Computed values

At the DD-PBE0 on HSE06 geometries level, Hf on Al's site in wurtzite AlN [P63mc] (charge 0, spin 1/2, about Cs symmetry, nucleus: Al with 4 N at 1.87 to 1.89 Å, 3.26 Å from the atom with the most spin) (remark: the isotropic part lacks core polarization) shows a ²⁷Al isotropic hyperfine coupling constant of 35.3 MHz and a ²⁷Al anisotropic hyperfine constant b (A∥ = a + 2b) of 1.69 MHz.